Task: estimate the SCAN result for TiCu2Al in P4/mmm.
Answer: DOS within ~0.4 eV of E<sub>F</sub> 0.453 states/eV per atom, spin polarization near the Fermi level 15.59 % and maximum local spin moment 0.713 Bohr magnetons